Simulation summary

According to DFT (LDA), Sn4Ni3Co3S4 (Cm, No. 8) (biaxially strained by -0.8% in the (001) plane) has a computed energy gap of 0.00 eV.